Simulation summary

| formula | space group | method | remark | density of states effective mass of holes calculated with the HSE06 hybrid functional [m_e] |
|---|---|---|---|---|
| SmInS<sub>2</sub> | R-3m | HSE06 with spin-orbit coupling where it matters, at 300 K | without spin-orbit coupling | 0.34 |